First-principles data

Crystal; Space group; System; Theory; Remark; Result
cubic Y2O3; -; complex formed by substitutional fluorine on the oxygen site and the oxygen vacancy, 0 charge state, S = 1/2, symmetry close to C1; r²SCAN on HSE06 geometries; -; "net spin on all the F atoms 0.05 electrons; net spin on all the O atoms 0.31 electrons; net spin on all the Y atoms 0.63 electrons"
pristine TiN(100); -; "C atom (in C4H12NSi; bonded to N and 3 C) of the adsorbed product of the step SiH2(NHtBu)2 → SiH2(NHtBu)* + NHtBu*, adsorbate coverage of 0.86 per nm²"; r²SCAN ΔSCF on r²SCAN+rVV10 geometries; "not checked against measurements; the program warned about the relaxation's electronic state; the product may have lower forms"; initial-state part of the C 1s shift (relative to C bonded to N and 3 C in gaseous SiH2(NHtBu)2, after adding the adsorbate-free surface's work function) 0.63 eV
SiC; P63mc; indium on the silicon sublattice at the Si core of a basal 90° Shockley partial, 4H polytype, Burgers vector 1/3⟨1-100⟩, line along ⟨11-20⟩, glide plane (0001), core structure: glide set, with the single-period reconstruction, one defect per 12.3 Å of line; r²SCAN; -; "distance from In to its nearest atom (at the core, charge -1) 2.16 Å; Löwdin charge of In (at the core, charge -1) 0.68 e; distance of its best site from the core's centre (charge -1) 2.4 Å; excess Voronoi volume of its best site in the clean core (charge -1) 6.2 %"
wurtzite AlN; -; complex formed by substitutional germanium on the aluminum site and substitutional titanium on the aluminum site, charge -1, spin 1/2, about Cs symmetry, nucleus: Ti with 4 N at 1.88 to 2.20 Å and 1 Ge at 2.62 Å, part of the defect and with the most spin; PBEsol on HSE06 geometries; "transition-metal guests' couplings missed their lab check; much of the isotropic part may be the PAW potential's error; the orbital term is left out, and may be large"; isotropic ⁴⁷Ti hyperfine coupling a 24.0 MHz
short-circuited Mo(110)/wurtzite Al0.67Sc0.33N(0001)/Mo(110) capacitor; -; 8 cation planes thick, ordered alloy with zigzag chains of the rarer cation, bcc Mo strained to fit the film, abrupt single-domain model, with 1/3 N removed and 1/3 O added for each outermost cation at its top interface; PBEsol with a finer k-mesh on r²SCAN+rVV10 geometries; not checked against measurements; energy difference between the polarities (polarized up minus down) -0.27 J/m²
amorphous mixed oxide of indium, gallium and zinc in the atomic proportions 1:3:6; -; "O atom (bonded to 1 Ga and 2 Zn; 3.88 Å from the defect) at an O vacancy (charge +2; the missing O was bonded to 1 Ga and 2 Zn; nearest metals Zn at 1.8 Å, Ga at 2.4 Å, Zn at 2.5 Å, Zn at 2.7 Å and Ga at 2.8 Å)"; r²SCAN; "such values missed their lab check; a learned potential made the glass; includes a lasting rearrangement of the glass"; "quadrupole coupling C_Q of ¹⁷O 4.45 MHz; field-gradient asymmetry η 0.70"
a single Cr adatom on Cu(111); -; -; RPBE; the same calculation in r2SCAN+rVV10 missed its lab check on barriers; hopping diffusion barrier in the easiest direction 0.023 eV
interstitial O in the subsurface region of the Si-terminated h-MoSi2(10-11) surface; -; weakest-bound of 7 O_ads per cell (9.8 nm⁻²) taken to its lowest-energy O_sub site ≤ 2.15 Å deep, the rest remaining O_ads; rev-vdW-DF2; "the layer reconstructs the surface, and other reconstructions may be lower; a whole plane shifted sideways, so it may depend on the slab's size; metastable, as a structure with a displaced host atom lies lower"; "height of O above the clean surface's top atoms 0.23 Å; distance from O to the nearest Si 1.69 Å; distance from O to the nearest Mo 2.16 Å; distance from O to the nearest other O of the layer 2.32 Å; Bader charge of O -1.58 e"
wurtzite GaN; -; complex formed by substitutional zinc on the gallium site and the gallium vacancy, net magnetization 1 μB (q = +1), 0 μB (q = 0); r²SCAN + one-dimensional multiphonon theory with HSE06 coupling; "the same atoms are lower as another defect; other routes probably dominate; depends on where the coupling is taken; such values missed their lab check badly, and real capture can be far faster"; direct multiphonon capture cross-section at 300 K (electron capture at charge +1) 3.3e-23 cm²
amorphous mixed oxide of indium, gallium and zinc in the atomic proportions 1:4:1; -; "Zn atom (bonded to 4 O; 3.46 Å from the defect) at an O vacancy (charge 0; the missing O was bonded to 3 Ga; nearest metals Ga at 1.5 Å, Ga at 1.6 Å, Ga at 2.6 Å, Ga at 3.5 Å and Zn at 3.5 Å)"; LAK on r²SCAN geometries; "such values missed their lab check; a learned potential made the glass"; quadrupole coupling C_Q of ⁶⁷Zn 38.7 MHz
amorphous mixed oxide of indium, gallium and zinc in the atomic proportions 5:1:6; -; "O atom (neighbours In at 2.03 Å (which has 5 O), In at 2.08 Å (3 O), In at 2.09 Å (5 O); 2.55 Å from the defect) at an O vacancy (charge 0; the missing O was bonded to 3 In; nearest metals In at 1.5 Å, In at 2.2 Å, In at 2.6 Å, In at 3.5 Å and Zn at 3.5 Å)"; HSE06 on r²SCAN geometries; "such values missed their lab check; a learned potential made the glass; includes a lasting rearrangement of the glass"; "quadrupole coupling C_Q of ¹⁷O 6.37 MHz; field-gradient asymmetry η 0.40"
near-interfacial V_O in an amorphous ZrO2/SiO2 bilayer, both layers amorphous; -; at a depth of 4.7 Å in amorphous ZrO2 from interface 2, 2-fold coordinated by Zr; HSE06; one site in one model; "net spin moment (charge state +2) 0.00 μB; shortest distance across the vacancy, Zr-Zr (charge state +2) 5.44 Å"